Calculated properties

crystal	symmetry	case	theory	remark	total magnetic moment per atom [μB/atom]
PtPd3Ni4	I4/mmm, #139	(100) face, 9.4 Å thick film	DFT (PBEsol)	-	0.55
CoRuPt2Ni3	Imm2, #44	-	HISS	-	1.09
NiCu	I41/amd	(001) surface, 12.2 Å film	r2SCAN meta-GGA	-	0.29
NaTl2CrCl6	P-3m1	-	vdW-DF	-	0.30
MnCoCdSi	P4mm, #99	(110) face, 3.9 Å thick film	DFT-LDA	-	0.88
YMn2PN	Cmcm, #63	(100) face, 3.6 Å thick film	PBEsol+SOC	-	1.63
GdRuO4	P21/c, #14	(001) face, 3.6 Å thick film	r2SCAN meta-GGA	not the ground state	1.33
AuCrTe2	R-3m	(11-20) surface, 3.9 Å film	r2SCAN+rVV10	-	0.75
MnPd10	C2/m, #12	(001) face, 5.9 Å thick film	r2SCAN meta-GGA	-	0.64
FeRh4	I4/mmm	(001) surface, 9.2 Å film	DFT (PBEsol)	not the ground state	0.45
TaRu3Co2Al4	Amm2, #38	(010) face, 8.4 Å thick film	BEEF-vdW	-	0.03
Ni5Ag3	Cmmm, #65	-	DFT (PBEsol)	-	0.25